| crystal | space group | system | theory | remark | result |
|---|---|---|---|---|---|
| cubic MgZn7Se8 | F-43m | Nb on the Zn site (NbZn), ordered-alloy cell, site 4b, Se coordination number 4, mean interatomic distance to these Se atoms 2.47 Å | r2SCAN | the spin is unsure | number of unpaired electrons in the +3 charge state 0.0; number of unpaired electrons in the +2 charge state 1; number of unpaired electrons in the +1 charge state 2; Nb local moment for q = +2 (PAW sphere) 0.78 Bohr magnetons; Nb local moment for q = +1 (PAW sphere) 1.45 Bohr magnetons |
| hexagonal Ti2AlN | P6_3/mmc | B interstitial (B_i), p(B2H6) = p(H2) = 1 bar, assuming no compound formation | r2SCAN+rVV10 on rescaled r2SCAN geometries | not checked against measurements | base-10 logarithm of the solid solubility of boron at 100 °C in atoms per matrix atom -3.0 |
| clean Mo(110) | - | loss peak (mostly the C-H stretch of CH3 bonded to N; the lower in wavenumber of 2 such) in the infrared difference spectrum (after less before, reacting groups only, field normal to the surface, 20 cm-1 line width) of the step NMe2* → NMe* + CH3* (earlier: NMe2 is adsorbed alone), slab model with a cell area of 1.1 nm² | r2SCAN+rVV10 | such values missed their lab check in r2SCAN+rVV10; the product may have lower forms | vibrational frequency in the harmonic approximation 2866 cm^-1 |
| Si | - | Au–Mn defect pair (Au_Si–Mn_i), charge +1, spin 3/2, about C3v symmetry, nucleus: Au with 4 Si at 2.34 to 2.50 Å and 1 Mn at 2.57 Å, part of the defect, 2.57 Å from the atom with the most spin | HSE06 | transition-metal guests' couplings missed their lab check; may be spin-contaminated; sensitive to the k-mesh; the orbital term is left out, and may be large | isotropic HFCC of gold-197 21.1 MHz; dipolar part T of the ¹⁹⁷Au hyperfine coupling (A∥ = a_iso + 2T) 3.41 MHz |
| IrO2 | P42/mnm | Ga migration by the interstitial mechanism | RPBE on r2SCAN geometries | not checked against measurements | migration barrier E_m (∥ [001]) 0.29 eV; migration energy for three-dimensional diffusion 1.44 eV; solution energy at the highest saddle point, relative to bulk Ga 2.54 eV |
| fluorinated m-ZrO2(-111) with 18.0 F/nm² | - | reaction Zr(py)* + pyridine(g) → Zr(py)2* (py = pyridine) at a top Zr atom (originally bonded to 6 F; already out on the surface, 6.4 Å from its lattice site), restructured surface, 1.33 nm² supercell | rev-vdW-DF2//r2SCAN+rVV10 | not checked against measurements; crowded by its periodic images; includes a rearrangement of the surface; the surface has many rebuilt forms, and lower ones may exist; the surface is metastable, as it has a lower form | energy change on ligand uptake -1.59 eV |
| gas-phase protonolysis CpRh(C2H4)2 + HBr → Rh(C2H4)2Br + CpH | - | - | transition-state theory with Eckart tunneling on PBE0-D3(BJ)//ωB97X-D3(BJ) | the same calculation in ωB97M-V missed its lab check on rates | log10(k_∞/cm³ molecule⁻¹ s⁻¹) at 100 °C -23.9; log10(k_∞/cm³ molecule⁻¹ s⁻¹) at 200 °C -21.8; log10(k_∞/cm³ molecule⁻¹ s⁻¹) at 300 °C -20.3; log10(k_∞/cm³ molecule⁻¹ s⁻¹) at 400 °C -19.3 |
| HfSiO4 | I41/amd | F on O's site next to Ti on Hf's site, charge 0, spin 1/2, about Cs symmetry, nucleus: O with 1 Si at 1.62 Å, 1 Ti at 2.01 Å and 1 Hf at 2.21 Å, 2.01 Å from the atom with the most spin | PBEsol on HSE06 geometries | the sign means little, as η is near 1 | ¹⁷O quadrupolar coupling constant C_Q -2.21 MHz |